Computed values

| compound | symmetry | system | method | result |
|---|---|---|---|---|
| Ag4In4SeTe7 | P1 | - | MACE-MPA-0 (machine-learned potential) | bulk modulus 34 GPa |
| AsCoSc2 | Amm2 | - | r2SCAN+rVV10 | density of states within about 0.4 eV of the Fermi level 0.679 states/eV per atom |
| Al4As8GaIn3 | Cm | Si-on-In substitution (site 3 of 3), 1 in 6 | HSE06 | computed gap between filled and empty levels 0.000 eV |
| Sc2Ag3Ga2 | C2/m | Hg substituting for Ga, 1 in 8 | HSE03 | density of states within about 0.4 eV of the Fermi level 0.486 states/eV per atom |